First-principles data

[PBEsol on HSE06 geometries] diamond cubic Si [Fd-3m], Ga-Cr pair (Ga_Si–Cr_i), charge +1, spin 2, about Cs symmetry, nucleus: Si with 3 Si at 2.35 to 2.38 Å, 1 Ga at 2.53 Å and 1 Cr at 2.66 Å, 2.66 Å from the atom with the most spin, mean of 2 alike (remark: the isotropic part lacks core polarization): isotropic ²⁹Si hyperfine coupling a = 4.65 MHz, axial ²⁹Si hyperfine coupling b (A∥ = a + 2b) = 1.99 MHz
[HSE06] 4H-SiC [P63mc], S on C's site next to a vacancy of C, 4H polytype, charge +1, spin 1/2, on the hexagonal site of C and the quasi-cubic site of C, about Cs symmetry, nucleus: Si with 4 C at 1.88 to 1.91 Å, 3.1 Å from the atom with the most spin, mean of 2 alike (remark: the isotropic part lacks core polarization): isotropic ²⁹Si hyperfine coupling a = -9.45 MHz, axial ²⁹Si hyperfine coupling b (A∥ = a + 2b) = -0.90 MHz
[DD-PBE0 on HSE06 geometries] beta-N4Si3, Pb substituting for Si (PbSi), charge -1, spin 1/2, about Cs symmetry, nucleus: Si with 4 N at 1.66 to 1.77 Å, 3.08 Å from the atom with the most spin, mean of 2 alike (remark: this charge is never the stable one; the isotropic part lacks core polarization): isotropic ²⁹Si hyperfine coupling a = 5.38 MHz, axial ²⁹Si hyperfine coupling b (A∥ = a + 2b) = -1.22 MHz
[r2SCAN on HSE06 geometries] zinc-blende GeSi [F-43m], Mn substituting for Si (MnSi), an ordered alloy, charge -1, spin 2, about Cs symmetry, nucleus: Si with 4 Ge at 2.36 to 2.41 Å, 3.99 Å from the atom with the most spin, mean of 2 alike (remark: may be spin-contaminated; the isotropic part lacks core polarization): isotropic ²⁹Si hyperfine coupling a = -7.00 MHz, axial ²⁹Si hyperfine coupling b (A∥ = a + 2b) = -0.62 MHz